DFT results

Crystal	Space group	Case	Functional	Remark	Result	observed
Cu4ZrTe4	I-42m	with the lattice vectors of Cu4TiTe4	PET-OMAD-S (machine-learned potential)	without LO-TO splitting	highest zone-center phonon 261 cm-1	-
scheelite-type LuVO4	I4_1/a	-	BEEF-vdW	-	formation energy -3.0 eV/atom	-
RbScC2O6	R-3	-	r2SCAN	-	density 3.065 g/cm³; mean distance to the nearest neighbour 1.528 Å; lattice constant a 5.099 Å; lattice constant c 18.08 Å; mean distance from the Sc site to its 6 nearest neighbours 2.089 Å	-
Cu2ZnSnSe4	I-42m	uniaxially strained by -1.6% along [110]	PET-OMAD-S (machine-learned potential)	-	lowest optical phonon at the zone centre (negative if imaginary) 58.32 cm⁻¹	-
BaAgP	I4_1md	-	PBEsol	-	calculated band gap 0.2 eV	-
YRhAuCd	Pmmm	-	PBEsol	-	Poisson's ratio (Hill average) 0.406; longitudinal speed of sound in a polycrystal 3.684 km/s; transverse speed of sound in a polycrystal 1.465 km/s; elastic Debye temperature 186.0 K	-
wurtzite CdS	-	(11-20)-plane biaxial strain: +1%	PBEsol on HSE06 bands + spin-orbit coupling	-	electron mobility at 300 K (mean over directions) 386.2 cm²/(V s); electron mobility at 300 K (in the strained plane, on average) 388.5 cm²/(V s); electron mobility at 300 K (normal to the strained plane) 381.7 cm²/(V s); hole mobility at 300 K (mean over directions) 30.67 cm²/(V s); hole mobility at 300 K (in the strained plane, on average) 19.20 cm²/(V s); hole mobility at 300 K (normal to the strained plane) 53.61 cm²/(V s)	unstrained CdS (P63mc): electron mobility 0.034 m²/(V s) (300 K, pure); unstrained CdS (hexagonal, P63mc): hole mobility 50 cm²/(V s) (300 K, highest reported)
Hf4AsGaN2	P-6m2	with the lattice vectors of Hf4AuGaN2	r2SCAN	-	density of states within about 0.2 eV of the Fermi level 0.348 states/eV per atom	-
RbK2LaBr6	R3	(0001)-plane biaxial strain: -0.5%	r2SCAN	-	volume 42 Å³/atom	-
Ni5GeAl	P4/mmm	-	PBEsol	without LO-TO splitting	highest zone-center phonon 386 cm-1	-
MgHgZn2Se4	P-4m2	(001)-plane biaxial strain: -4.5%	WC	-	energy relative to the unstrained cell 16.52 meV/atom; mean in-plane stress, positive in tension -2.480 GPa	-
Ba2Al4Si3Ge	P-4m2	-	PBEsol	-	lowest optical phonon at the zone centre (negative if imaginary) 65.05 cm⁻¹; resistivity from phonons at 300 K (in the basal plane) 14.48 μΩ cm; resistivity from phonons at 300 K (along c) 189.6 μΩ cm; electron-phonon coupling constant λ 0.555; electrons' mean free path at 300 K 7.216 nm	-
AgAu2PSe4	I222	at 1.5 gigapascals	GW (G0W0 from r²SCAN)	-	calculated smallest direct gap 1.680 eV	-
Ag5Cu	P-3m1	-	PBEsol	-	density of states within about 0.2 eV of the Fermi level 0.271 states/eV per atom; Drude plasma energy (mean over directions) 8.952 eV; Drude plasma energy (in the basal plane) 9.047 eV; Drude plasma energy (along c) 8.759 eV; resistivity times mean free path, ρλ (mean over directions) 8.206 10⁻¹⁶ Ω m²; resistivity times mean free path, ρλ (in the basal plane) 7.991 10⁻¹⁶ Ω m²	-
BaMgPH	P6_3mc	-	HSE06	without LO-TO splitting	highest zone-center phonon 1178 cm-1	-
NaSrGaF6	P312	-	r2SCAN	-	electron effective mass 0.56 m_e	-